Computed values

We ran DFT (r2SCAN) on KAsO3 (space group P-1) and found that its bulk modulus K is 22 GPa.